At the transition-state theory on r²SCAN+rVV10 level, the reaction O-H* + Ru(EtCp)2 → O-Ru(EtCp)* + EtCpH (Ru(EtCp)2 = bis(ethylcyclopentadienyl)ruthenium) at a full inhibitor layer of 2,2,6,6-tetramethyl-3,5-heptanedione (enol) (bound by Hthd + OH* → C11H19O2* + H2O; 1.4 per nm²), less one molecule per cell, on a-SiO₂ with an OH site density of 4.1 sites/nm² (surface cell area 1.45 nm², p = 10 Pa) (remark: not checked against measurements; one patch of a glass that a learned potential made; the slab has a lower form; with estimated vibrations) shows a log10 of the rate constant of desorption of the gaseous product in s⁻¹ (250 °C) of -4.4 and a log10 of the forward rate per site in s⁻¹, ignoring the reverse reaction (250 °C) of -7.0.

At the r²SCAN + one-dimensional multiphonon theory with HSE06 coupling level, a Re dopant on a Hf site (Re_Hf) in monoclinic hafnium dioxide in P2₁/c, No. 14 (total magnetic moment 1 μB for q = +2 and 2 μB for q = +1) (remark: the host also self-traps holes; such values missed their lab check badly, and real capture can be far faster) shows a direct multiphonon capture cross-section at 300 K (hole capture at charge +1) of 4.5e-19 cm².

At the r²SCAN ΔSCF on r²SCAN+rVV10 geometries level, a surface O atom (bonded to Ga, and to Zr of the adsorbate; 0.3 Å above the adsorbate-free surface's top heavy atom) beside reacted ZrCp(NMe2)3 (split into C9H17N2Zr (on O and Zn) and C2H6N (on Ga)) on bare, unpassivated amorphous InGaZnO₄ (adsorption density 0.86 nm⁻²) (remark: its lab check passed, but had no case like this; one small patch, and a learned potential made the glass; other products may be lower) shows a core-level O 1s binding energy (from the vacuum level of the adsorbate-free surface, calibrated to one measured line) of 536.44 eV, a core-level O 1s binding-energy shift (relative to the substrate's own line) of 0.40 eV, an initial-state part of the O 1s shift (relative to the substrate's own line) of 0.32 eV and a final-state (screening) part of the O 1s shift (relative to the substrate's own line) of 0.08 eV.

According to PBEsol ΔSCF on r²SCAN+rVV10 geometries, an F atom (in C4F5; bonded to C; F-C 1.36 Å; one of 4 alike) of reacted octafluorocyclobutane (split into F (on Ti), C4F5 (on Ti) and 2 × F (on Si and Ti)) on TiSi₂(001) (Strukturbericht C54, clean surface) (adsorption density 0.64 nm⁻²) (remark: its lab check passed, but had no case like this; the thin slab distorts; the surface is metastable, as it has a lower form; other products may be lower) has a core-level F 1s binding energy (from the Fermi level, calibrated to one measured line) of 686.61 eV.